## In8Te2Se3S3 (space group Pm), neutral In-on-Te antisite (site 2 of 2), 32-atom cell
LDA results
remark: doubtful
net magnetic moment of the simulation cell (spin only): 0.254 μ_B
highest spin moment of any atom: 0.018 μ_B

## Zr3Se4 (space group C2/m, No. 12)
PBEsol results
cell volume per atom: 22 Å^3/atom

## alpha-CuInSe2, Be substituting for Cu, 25% Be doping
r2SCAN results
unit-cell parameter a: 5.827 Å
c-axis length: 11.53 Å
mean dopant-site bond length (CN = 4): 2.267 Å
atomic volume change ΔΩ/Ω_0: -0.434 %

## BaSrMgPd (11-20) surface (space group R3m, No. 160), 6.9 Å slab
MACE-MPA-0 (machine-learned potential) results
E_surf: 0.4 J/m²

## ZnInAsSe (11-20) surface (space group R3m, No. 160), 4.2 Å slab
PBEsol results
VBM depth below vacuum: 5.4 eV

## TiMo7N8 (space group P-6m2, No. 187), Sb substituting for Mo (site 3 of 4), 14.3% Sb doping
PBEsol results
density of electronic states g(E) within roughly 0.4 eV on either side of the Fermi level: 0.347 states/eV per atom

## TiTaB3 (space group Cmcm, No. 63)
PBEsol results
incompressibility: 282 GPa

## Au2Cu3InSn6 (space group Cm, No. 8), neutral Sn vacancy (next to 4 Au and 2 Cu), 36-site supercell
PBEsol results
density of electronic states g(E) within roughly 0.4 eV on either side of the Fermi level: 0.365 states/eV per atom

## InGaAsSb (space group P4mm), (110) surface, 13.4 Å film
r2SCAN results
computed band gap E_g: 0.0 eV

## MoPt5 (space group P-62m), (10-10) surface, 4.1 Å film
r2SCAN results
E_surf: 2.3 J/m²

## Rh4Co5 (space group I4/mmm, No. 139), Fe substituting for Co (next to 8 Co and 4 Rh), substitution level 1/15
BEEF-vdW results
density of electronic states g(E) within roughly 0.4 eV on either side of the Fermi level: 1.430 states/eV per atom
spin polarization near E_F: -26.51 %
net magnetic moment of the simulation cell (spin only): 33.81 μ_B
highest spin moment of any atom: 2.719 μ_B

## BaAg2GeSeTe3 (space group P1, No. 1), Cl substituting for Te (site 3 of 3), substitution level 1/12
HSE06 results
remark: doubtful
computed widest gap in the density of states around E_F: 0.714 eV

## ZrRu2Ge2 (space group I4/mmm, No. 139)
PBEsol+DMFT results
largest long-lived d-shell local moment in the paramagnetic state: 0.047 μ_B
largest instantaneous d-shell magnetic moment: 1.448 μ_B
quasiparticle mass enhancement: 1.083

## Hf5In3 (space group Cmmm), neutral In vacancy (next to 10 Hf and 2 In), 32-atom cell
r²SCAN+D3(BJ) results
density of electronic states g(E) within roughly 0.4 eV on either side of the Fermi level: 0.789 states/eV per atom

## YAsSe (space group Pnma), (010) surface, 5.8 Å film
r2SCAN results
E_surf: 1.4 J/m²

## SrGaF5 (space group C2/c, No. 15)
SevenNet-l3i5 (machine-learned potential) results
formation energy per atom: -3.2 eV/atom

## SiO2 (space group I-42d, No. 122), Li substituting for Si, 25% Li doping
LDA results
computed widest gap in the density of states around E_F: 4.258 eV
computed HOMO-LUMO gap: 0.000 eV
experiment: undoped SiO2 (hexagonal, P3121): band gap = 8.9 eV (direct)

## Co3NiP4 (space group Pm, No. 6)
r²SCAN+SOC results
density of electronic states g(E) within roughly 0.4 eV on either side of the Fermi level: 0.513 states/eV per atom

## LaPdGa (space group P-62m, No. 189)
PET-OMat-S (machine-learned potential) results
cell volume per atom: 22 Å^3/atom

## CaGeO3 (space group C2/c), (001) surface, 8.0 Å film
SevenNet-0 (machine-learned potential) results
E_surf: 0.9 J/m²

## Zr2Co2Al (010) surface (space group Immm, No. 71), 10.4 Å slab
LDA results
remark: doubtful: it includes the strain energy of another functional's geometry
E_surf: 2.4 J/m²

## Mg3AuZn8 (space group R3m), Ga substituting for Zn (site 2 of 4), 3.12% Ga
TM results
density of electronic states g(E) within roughly 0.4 eV on either side of the Fermi level: 0.267 states/eV per atom

## ZrRu2Sn (space group P4/mmm), neutral Zr-on-Ru antisite, 32-atom cell, from the pure elements
r2SCAN results
formation enthalpy: 2.1 eV

## HfTa4VC4 (space group P2/m, No. 10), S substituting for C (next to 2 Hf, 3 Ta and 1 V), substitution level 1/16
HSE06 results
substitution energy: 1.4 eV